ZnNiRuTi in Pmmm
functional: PBEsol
compression modulus: 202 GPa

TaRh2Al in I4/mmm
functional: HSE06
calculated band gap: 0.00 eV

Li2ZnSiS2Te2 in C2
functional: PET-OMat-S (machine-learned potential)
mean atomic volume: 23.8 A^3/atom

GaIn5As3PSb2 in P1, biaxially strained by +1.2% in the (010) plane
functional: r2SCAN
calculated band gap: 0.00 eV

In2Mg6Ba in P4/mmm
functional: PBEsol
remark: doubtful: the k-mesh, or the interpolation on it, may be too coarse; without LO-TO splitting
highest-frequency Γ mode without LO–TO splitting: 238 cm^-1

Sn2CuAu2Ni in Immm, pressurized to 16 GPa
functional: vdW-DF
electronic DOS in a window of about ±0.2 eV centered on the Fermi energy: 0.403 states/eV per atom

CdLaZnIn2 in I-4m2
functional: HSE06
electronic DOS in a window of about ±0.2 eV centered on the Fermi energy: 0.219 states/eV per atom

Zn6S3Se2Te in P3m1
functional: PBEsol
calculated band gap: 0.26 eV

TcRbF6 in Fm-3m, biaxially strained by +3% in the (110) plane
functional: r²SCAN+rVV10
elastic strain energy: 2.480 meV/atom
average in-plane normal stress (+ tensile, − compressive): 0.475 GPa

α-CdSO4 in Pmn2_1, pressurized to 2 GPa
functional: PBEsol
remark: without LO-TO splitting
highest-frequency Γ mode without LO–TO splitting: 1126 cm^-1

LaPd2 in Fd-3m
functional: SevenNet-0 (machine-learned potential)
lowest zone-center optical phonon frequency (negative if imaginary): 31.53 cm^-1

NbLi3O4 in I4/mmm, biaxially strained by +1.5% in the (110) plane
functional: HSE06
calculated band gap: 2.66 eV

Cu2GaBTe2Se2 in C2
functional: r2SCAN
effective mass of electrons: 0.23 m_e

Pd5Mn in Cmmm
functional: PBEsol
remark: without LO-TO splitting
highest-frequency Γ mode without LO–TO splitting: 224 cm^-1

ScCsO2 in P6_3/mmc
functional: r²SCAN+SOC
hole effective mass (harmonic mean over directions): 1.036 m_e

LiAlS2 in R-3m
functional: HSE06
effective mass of electrons: 0.50 m_e

LiNa3K4S2Se2 in Fmm2
functional: vdW-DF-cx
ΔH_f: -1.27 eV per atom

GaAg3La in Cm
functional: PBEsol
electronic DOS in a window of about ±0.2 eV centered on the Fermi energy: 0.460 states/eV per atom
G_VRH: 13.84 GPa
aggregate Young's modulus Y (VRH): 39.23 GPa
direction-averaged Drude plasma frequency: 3.968 eV
product of resistivity and electron mean free path, averaged over directions: 17.50 10⁻¹⁶ Ω m²
Voigt-Reuss-Hill Poisson ratio ν_VRH: 0.417

Nb4ZnGeC2 in P-6m2
functional: SG4
mean atomic volume: 14.1 A^3/atom

LaSr2Ba in P4/mmm
functional: BLYP
remark: doubtful: it relaxed to a cell whose proportions differ from the given one's by over 8%
ΔH_f: 0.06 eV per atom

AsCl2Br in P1, at 6 GPa
functional: r²SCAN+D3(BJ)
mean atomic volume: 23.4 A^3/atom

TeS3 in R-3c
functional: r2SCAN
mean atomic volume: 21.6 A^3/atom

Y2Ir2Cu in Immm, -4.5% uniaxial strain along [010]
functional: PBEsol
lowest zone-center optical phonon frequency (negative if imaginary): 82.11 cm^-1

CaIn2O4 in Fd-3m
functional: SevenNet-0+D3(BJ) (machine-learned potential)
mean atomic volume: 14.5 A^3/atom